First-principles data

With r2SCAN+rVV10, we obtain for a carbon interstitial defect in rocksalt lead selenide a nearest-neighbour distance dNN of C (neighbour: Se), charge +4 of 2.02 Å, a nearest-neighbour distance dNN of C (neighbour: Se), charge +2 of 1.99 Å and a nearest-neighbour distance dNN of C (neighbour: Se), charge -1 of 1.88 Å.
Calculations on the reaction O-AlH2(NEtMe2)* + NH3 → O-AlH(NH2)(NEtMe2)* + H2 (co-reactant's ligand exchange; following O-H* + AlH3(NEtMe2) → O-AlH2(NEtMe2)* + H2; the grafted Al is bonded to one O of the surface) on α-cristobalite SiO2(101) surface with 4.9 single silanol groups/nm² (1.63 nm² cell) with r2SCAN+rVV10 yield a new Al-N bond length in the product of 1.85 Å and a new H-O bond length in the product of 1.04 Å.